DFT results

Task: estimate the HSE06 ΔSCF on r2SCAN+rVV10 geometries result for a surface O atom (bonded to Si, and to N of the adsorbate; 1.1 Å below the adsorbate-free surface's top heavy atom) beside adsorbed atomic N on non-crystalline SiO2 carrying 4.1 OH per nm² of surface (coverage 0.69 per nm²) (remark: its lab check passed, but had no case like this; one small patch, and a learned potential made the glass; the surface is metastable, as it has a lower form; a bond of the surface opens).
Answer: binding energy Eb of the oxygen 1s level with respect to the vacuum level of the surface without adsorbates (calibrated to one measured line) 539.31 eV and O 1s binding energy shift relative to the substrate peak 1.14 eV

Task: estimate the PBEsol ΔSCF on r2SCAN+rVV10 geometries result for a surface O atom (bonded to Hf, and to Si of the adsorbate; accepting an H bond from O; level with the adsorbate-free surface's top heavy atom) beside the adsorbed product of the step O-Si(OEt)3* + H2O → O-Si(OH)(OEt)2* + EtOH (earlier: Si(OEt)4 binds at O-H and loses OEt as EtOH) on hydroxyl-covered monoclinic HfO2(-111) with OH densities of 2.3 nm⁻² (terminal) and 2.3 nm⁻² (bridging) (coverage 0.76 per nm²) (remark: its lab check passed, but had no case like this; the product may have lower forms).
Answer: binding energy Eb of the oxygen 1s level with respect to the vacuum level of the surface without adsorbates (calibrated to one measured line) 535.37 eV and O 1s binding energy shift relative to the substrate peak 0.02 eV